Computed values

Crystal & Symmetry & Method & Remark & Result \\
\hline
Nb5CrRu4 & P4/mmm & r2SCAN meta-GGA & - & colour parameter L* 82; CIELAB a* 2; CIE b* 2; CIELAB chroma C* 2 \\
Zr3Pd4P4 & Pm & r2SCAN meta-GGA & - & Re ε_r at 633 nm wavelength 10; imaginary part of the dielectric constant at a wavelength of 633 nm 22 \\
Rb3In2I5 & C2/m & r2SCAN+rVV10 & - & rubidium 4p occupation number per atom 6.0; VBM-referenced center of mass of the occupied Rb 4p partial DOS -10.66 eV; indium 5s occupation number per atom 2.0; VBM-referenced center of mass of the occupied In 5s partial DOS -2.74 eV; indium 5p occupation number per atom 1.0; iodine 5p occupation number per atom 5.5 \\
tetragonal Zn4AgMg5 & #123 & r2SCAN meta-GGA & - & ρλ product along the least favorable axis 13.1 ×10⁻¹⁶ Ω m² \\
orthorhombic UPdRbS3 & #63 & r2SCAN+rVV10 & - & nearest-neighbour Pd–S distance 2.40 Å; nearest-neighbour U–S distance 2.67 Å; nearest-neighbour Rb–S distance 3.31 Å \\
hexagonal Ag2Pt3Ba & #191 & r2SCAN meta-GGA & metallic, and in good metals electrons carry most of the heat & bulk modulus divided by modulus of rigidity 2.39; longitudinal wave velocity 3.87 km/s; v_t 2.01 km/s; average speed of sound 2.25 km/s; characteristic Debye temperature Θ 246 K; glass limit of κ_lat 0.59 W m-1 K-1 \\
orthorhombic CdHgTe2 & #31 & r2SCAN+rVV10 shifted to the HSE06 gap & - & RI at 589 nm (along a) 3.22; refractive index at 589 nm for light polarized along b 3.19; index of refraction for c-polarized light (589 nm) 3.21 \\
FrUSe3 & Pm-3m & HSE06 hybrid DFT & - & calculated electronic band gap 1.01 eV \\
NbCuAl2 & P4/mmm & r2SCAN meta-GGA & - & elastic shear modulus 95.3 GPa; Young's modulus 235 GPa; Poisson's ratio σ 0.23; crystal density 5.92 g/cm³; bulk modulus of elasticity 148 GPa; universal anisotropy factor A_U 0.09 \\
monoclinic NbEuBa2O6 & #15 & r2SCAN meta-GGA & - & elastic constant C46 -5.5 GPa \\
monoclinic CdScO5As & #15 & r2SCAN meta-GGA & - & nearest-neighbour As–O distance 1.69 Å; nearest-neighbour Sc–O distance 2.00 Å; nearest-neighbour Cd–O distance 2.09 Å \\
rhombohedral Pd15Ca2Sr2 & #166 & r2SCAN meta-GGA & - & optical absorption per unit volume of a small spherical particle in water between 400 and 700 nm 20 μm²/μm³; optical absorption per unit volume of a small spherical particle in water between 700 and 1350 nm 5.5 μm²/μm³ \\
monoclinic FeMnBaF7 & #14 & r2SCAN+U & - & barium 5p occupation number per atom 6.0; VBM-referenced center of mass of the occupied Ba 5p partial DOS -11.25 eV; manganese 3d occupation number per atom 5.1; VBM-referenced center of mass of the occupied Mn 3d partial DOS -1.77 eV; iron 3d occupation number per atom 5.5; VBM-referenced center of mass of the occupied Fe 3d partial DOS -7.00 eV \\
tetragonal CdCu2BaF8 & #97 & r2SCAN+U & - & mean net atomic charge of Ba from Bader analysis 1.74 e; mean net atomic charge of Cu from Bader analysis 1.40 e; mean net atomic charge of Cd from Bader analysis 1.56 e; mean net atomic charge of F from Bader analysis -0.76 e \\
cubic MnTl6Cl8 & #225 & r2SCAN+U+rVV10 & - & distance to the convex hull 55 meV/atom; crystal density 5.25 g/cm³; ΔE_f with SOC -1.139 eV atom⁻¹ \\
tetragonal NH4Te2 & #121 & r2SCAN+rVV10 & - & imaginary dielectric function ε_2 (interband only) at 3 eV 0.12; imaginary dielectric function ε_2 (interband only) at 5 eV 3.2 \\
rhombohedral GaNi2Co2 & #166 & r2SCAN meta-GGA & - & cobalt 3d occupation number per atom 7.7; E_F-referenced center of mass of the occupied Co 3d partial DOS -3.04 eV; nickel 3d occupation number per atom 8.9; E_F-referenced center of mass of the occupied Ni 3d partial DOS -1.98 eV; gallium 4s occupation number per atom 1.3; E_F-referenced center of mass of the occupied Ga 4s partial DOS -7.87 eV \\
CaZn2Ti2O7 & Imm2 & r2SCAN meta-GGA & - & elastic constant C44 54.8 GPa; elastic constant C55 43.4 GPa; elastic constant C66 69.0 GPa \\
orthorhombic InLa6Si2 & #71 & r2SCAN meta-GGA & - & bulk elastic modulus 42 GPa \\
Cs4CaMn3Cl12 & Im-3m & r2SCAN+U+rVV10 & - & energy separation to the next valence band of the same spin 0.00 eV \\
monoclinic C10H12CuN4O4 & #14 & r2SCAN+rVV10 & - & elastic constant C46 1.6 GPa \\
AgNb4S8 & R3m & r2SCAN+rVV10 & - & density of states at the Fermi level 0.43 per eV per atom \\
monoclinic Pt8Pd2Ta & #12 & r2SCAN meta-GGA & - & imaginary dielectric function ε_2 (interband only) at 0.5 eV 161; imaginary dielectric function ε_2 (interband only) at 0.75 eV 101; imaginary dielectric function ε_2 (interband only) at 1 eV 75; imaginary dielectric function ε_2 (interband only) at 1.25 eV 63; imaginary dielectric function ε_2 (interband only) at 1.5 eV 46; imaginary dielectric function ε_2 (interband only) at 2 eV 26 \\
AgCuS2 & Pmmm & r2SCAN meta-GGA & - & average Bader volume of Ag 20.3 Å3; average Bader volume of Cu 14.6 Å3; average Bader volume of S 22.9 Å3 \\